XeF2 adsorbed on bare Cu(100), coverage 0.99 per nm², reacted: split into Xe (on Cu) and 2 × F (on Cu), 2 Xe-F bonds opened
functional: r²SCAN+rVV10
Σq_Bader over the original adsorbate atoms: -1.39 e
change in work function on adsorption (ΔΦ): 0.14 eV